Simulation summary

formula; system; theory; remark; result
α-cristobalite SiO2 cut along the (101) plane and hydroxylated to 4.9 Q³ Si–OH groups per nm²; "etch step (*O)3TiF + HF(g) + H2O(g) → (*O)2TiF2···*OH + H2O(g) (HF adding across the Ti-O back bond, with H2O as the proton's relay; Ti in place of the reacting Si atom), A_cell = 1.63 nm²"; r2SCAN+rVV10; a lower adsorbed state, with the proton already passed, may exist; "zero-point correction to the activation barrier (from the adsorbed state) -0.01 eV; zero-point correction to the co-adsorption energy of both molecules before reaction 0.18 eV"
clean germanium (001) surface with a 2×1 reconstruction; reaction AsH2C(CH3)3(g) → AsHC(CH3)3* + H* (dissociative adsorption) at neighbouring atoms of two dimers in one row (bare Ge and bare Ge), in-plane supercell area 2.56 nm²; r2SCAN+rVV10; -; "zero-point correction to the activation barrier (from the adsorbed state) -0.11 eV; zero-point correction to the transition-state energy (relative to the separated reactants) -0.08 eV; zero-point correction to the adsorption energy before reaction 0.02 eV; zero-point correction to the reaction energy (from the separated reactants to the product) 0.00 eV"
Si(110), with one H on each top Si atom; etch step (*Si)(*SiH)2SiH + HF(g) → (*Si)(*SiH)2SiF + H2(g) (HF replacing H), 1.25 nm² cell; r2SCAN+rVV10; -; "zero-point correction to the activation barrier (from the adsorbed state) -0.07 eV; zero-point correction to the transition-state energy (relative to the separated reactants) -0.03 eV; zero-point correction to the adsorption energy before reaction 0.03 eV; zero-point correction to the reaction energy (from the separated reactants to the separated products) -0.12 eV"
clean Ru(0001); reaction TiCl4 → TiCl3* + Cl* (dissociative adsorption), in-plane supercell area 1.01 nm²; r2SCAN+rVV10; "other bonds change too; the saddle covers only a later part of the step"; "zero-point correction to the activation barrier (from the adsorbed state) -0.01 eV; zero-point correction to the transition-state energy (relative to the separated reactants) 0.00 eV"
otherwise clean Si(001)-(2×1) surface; reaction Cl* + H* → HCl(g) (recombinative desorption) at facing atoms of two dimer rows (Si-Cl and Ge-H), in-plane supercell area 2.36 nm²; r2SCAN+rVV10; -; zero-point correction to the activation barrier -0.11 eV
clean AlAs(110); reaction Be (adatom) + Al (top layer) → Be (top layer) + Al (adatom) (an adatom's exchange into the top layer), 1.36 nm² cell; r2SCAN+rVV10; -; "zero-point correction to the activation barrier -0.01 eV; zero-point correction to the reaction energy -0.01 eV"
hydroxylated α-Al2O3(0001) surface (15.3 bridging OH nm⁻²); "reaction (O)2AlCl* + H2O → (O)2Al(OH)* + HCl (co-reactant's ligand exchange; following O-H* + AlCl3 → O-AlCl2* + HCl and then O-H* + O-AlCl2* → (O)2AlCl* + HCl; the grafted Al is bonded to two O and one OH of the surface), in-plane supercell area 1.37 nm²"; r2SCAN+rVV10; the saddle may be that of another motion; "zero-point correction to the activation barrier (from the adsorbed state) -0.11 eV; zero-point correction to the transition-state energy (relative to the separated reactants) -0.02 eV"
InP(100)-(2×2), ending in P dimers with one H each; etch step *PH + HF(g) → F (on 2 In) + *PH-H (HF splitting its H-F bond), 1.39 nm² cell; r2SCAN+rVV10; -; "zero-point correction to the activation barrier (from the adsorbed state) -0.04 eV; zero-point correction to the transition-state energy (relative to the separated reactants) 0.00 eV; zero-point correction to the adsorption energy before reaction 0.05 eV; zero-point correction to the reaction energy (from the separated reactants to the product) 0.01 eV"
clean Si0.5Ge0.5(001)-(2×1) surface, pseudomorphically strained to Si (−2.0% strain); reaction C (adatom) + Si (top layer) → C (top layer) + Si (adatom) (an adatom's exchange into the top layer), in-plane supercell area 2.36 nm²; r2SCAN+rVV10; one random arrangement of the alloy; "zero-point correction to the activation barrier -0.03 eV; zero-point correction to the reaction energy -0.02 eV"
stepped H-terminated 4H-SiC(0001) surface with bilayer-high steps; reaction H* + H* → H2(g) (recombinative desorption) at two neighbouring atoms of a step's edge (C-H and C-H), in-plane supercell area 2.62 nm²; r2SCAN+rVV10; the saddle covers only part of the step; zero-point correction to the activation barrier -0.35 eV
fluorinated anatase TiO2(101), with 5.2 terminal F and 5.2 bridging F per nm²; etch step *TiF2 + HF(g) → *TiF2-F + H (on 1 F) (HF splitting its H-F bond), A_cell = 1.16 nm²; r2SCAN+rVV10; -; "zero-point correction to the activation barrier (from the adsorbed state) -0.04 eV; zero-point correction to the transition-state energy (relative to the separated reactants) 0.02 eV; zero-point correction to the adsorption energy before reaction 0.06 eV"
clean Mo(110); "reaction NMe2* → MeN=CH2* + H* (ligand's decomposition on a metal; following HNMe2 → NMe2* + H), in-plane supercell area 1.12 nm²"; r2SCAN+rVV10; -; "zero-point correction to the activation barrier -0.15 eV; zero-point correction to the reaction energy -0.15 eV"